Computed values

Task: estimate the DD-PBE0 result for N on O's site in amorphous In-Ga oxide (In:Ga = 1:5) (remark: a learned potential made the glass; not checked against measurements, and a related check on crystals missed; a single hole may be bound too weakly).
Answer: σ of ε(+1/0) over sites 0.45 eV, σ of ε(0/-1) over sites 0.45 eV, SD over sites of the (+1/0) CTL above the VBM 0.42 eV and SD over sites of the (0/-1) CTL above the VBM 0.42 eV

Q: What does HSE06 (relaxed in HSE06) give for nitrogen incorporated in place of oxygen in an amorphous Ga-Zn-O network (Ga-to-Zn ratio of 1 to 1) (remark: a learned potential made the glass; not checked against measurements, and a related check on crystals missed)?
A: The σ of ε(+1/-1) over sites is 0.30 eV, the σ of ε(+1/0) over sites is 0.41 eV, the σ of ε(0/-1) over sites is 0.28 eV, the SD over sites of the (+1/-1) CTL above the VBM is 0.26 eV, the SD over sites of the (+1/0) CTL above the VBM is 0.35 eV and the SD over sites of the (0/-1) CTL above the VBM is 0.29 eV.

Q: What does r²SCAN give for N on O's site in amorphous In-Ga-Zn oxide (In:Ga:Zn = 1:1:4) (remark: a learned potential made the glass; not checked against measurements, and a related check on crystals missed; a single hole may be bound too weakly)?
A: The σ of ε(+1/0) over sites is 0.40 eV and the SD over sites of the (+1/0) CTL above the VBM is 0.37 eV.

Task: estimate the r²SCAN result for O-site vacancy in 1:2 Sn:Zn amorphous oxide (cation atomic ratio) (remark: a learned potential made the glass; not checked against measurements; the RPA puts such levels lower in energy; some of its traps are shallow in r2SCAN, and may ionise in a larger cell).
Answer: σ of ε(+2/0) over sites 0.42 eV, site-to-site variation (standard deviation) of the +2/0 level, after any energetically favourable hop at each charge 0.41 eV and site-to-site standard deviation of the ε(+2/0) charge-transition level, both charge states at the same site 0.27 eV

Q: What does HSE06 give for hydrogen interstitial (H_i) in amorphous Sn-Zn oxide with Sn:Zn = 2:1 (remark: a learned potential made the glass; not checked against measurements; the RPA puts such levels lower in energy; some of its traps are shallow in r2SCAN, and may ionise in a larger cell)?
A: The σ of ε(+1/-1) over sites is 0.36 eV and the site-to-site variation (standard deviation) of the +1/-1 level, after any energetically favourable hop at each charge is 0.31 eV.

Q: What does DD-PBE0 give for an O vacancy holding one H in amorphous In-Sn oxide (In:Sn = 1:1) (remark: a learned potential made the glass; not checked against measurements; some of its traps are shallow in r2SCAN, and may ionise in a larger cell; leaves out sites that trap nothing; at some sites another trap is over 1 eV lower)?
A: The σ of ε(+1/-1) over sites is 0.48 eV and the site-to-site variation (standard deviation) of the +1/-1 level, after any energetically favourable hop at each charge is 0.41 eV.

Q: What does HISS give for interstitial H in amorphous In-Hf oxide (In:Hf = 5:1) (remark: a learned potential made the glass; not checked against measurements; some of its traps are shallow in r2SCAN, and may ionise in a larger cell)?
A: The σ of ε(+1/-1) over sites is 0.24 eV and the site-to-site variation (standard deviation) of the +1/-1 level, after any energetically favourable hop at each charge is 0.22 eV.

Q: What does HSE06 (relaxed in HSE06) give for O vacancy in amorphous In–Hf–Zn–O with a cation ratio In:Hf:Zn of 3:1:2 (remark: a learned potential made the glass; not checked against measurements; the RPA puts such levels lower in energy; some of its traps are shallow in r2SCAN, and may ionise in a larger cell; leaves out sites that trap nothing; at some sites another trap is over 1 eV lower)?
A: The σ of ε(+2/0) over sites is 0.51 eV and the site-to-site standard deviation of the ε(+2/0) charge-transition level, both charge states at the same site is 0.38 eV.

Q: What does HISS give for O vacancy in amorphous In–Ga–Zn–O with a cation ratio In:Ga:Zn of 3:2:1 (remark: a learned potential made the glass; not checked against measurements; some of its traps are shallow in r2SCAN, and may ionise in a larger cell; at some sites another trap is over 1 eV lower)?
A: The site-to-site variation (standard deviation) of the +2/0 level, after any energetically favourable hop at each charge is 0.29 eV.

Q: What does r²SCAN give for N on O's site in amorphous In-Zn oxide (In:Zn = 1:2) (remark: a learned potential made the glass; not checked against measurements, and a related check on crystals missed; a single hole may be bound too weakly)?
A: The σ of ε(+1/0) over sites is 0.34 eV and the SD over sites of the (+1/0) CTL above the VBM is 0.36 eV.

Q: What does HISS give for an O vacancy in amorphous In-Ge oxide (In:Ge = 5:1) (remark: a learned potential made the glass; not checked against measurements; some of its traps are shallow in r2SCAN, and may ionise in a larger cell; leaves out sites that trap nothing; at some sites another trap is over 1 eV lower)?
A: The σ of ε(+2/0) over sites is 0.35 eV, the site-to-site variation (standard deviation) of the +2/0 level, after any energetically favourable hop at each charge is 0.44 eV and the site-to-site standard deviation of the ε(+2/0) charge-transition level, both charge states at the same site is 0.40 eV.